First-principles data

non-crystalline C17N14O5Si64 (mass density 2.610 g cm⁻³)
functional: r2SCAN with HSE06's shift
remark: a learned potential made the glass; this method failed a lab check: refractive index
refractive index at 633 nm: 3.415